DFT results

At the ωB97M-V with measured sublimation enthalpies level, the reaction Ru(PhEt)(chd)(g) → Ru(s) + cyclo[C(CHCH2)CHCHCHCHCH](g) + C6H6(g) + 2 H2(g) (PhEt: ethylbenzene, chd: 1,3-cyclohexadiene) (remark: this method missed its lab check) shows a ΔH_rxn(298 K) of -0.03 eV. According to CCSD(T) with measured sublimation enthalpies, the overall ALD reaction Mo(C6H6)2(g) + 6 CH3CH2OH(g) → Mo(s) + 6 CH3CHO(g) + 6 C2H4(g) has a ΔH_rxn(298 K) of 4.20 eV.